Calculated properties

ordered PbSe₀.₇₅S₀.₂₅ (Pm3̄m) was studied in HSE (remark: doubtful: it includes the strain energy of another functional's geometry), where its mixing energy relative to PbS and PbSe in the Fm3̄m structure equals 8.450 meV atom⁻¹.
Pb4SeS3 (Pm-3m) was studied in DFT-LDA (remark: doubtful: it includes the strain energy of another functional's geometry), where its mixing energy relative to PbS and PbSe in the Fm3̄m structure equals 10.29 meV atom⁻¹.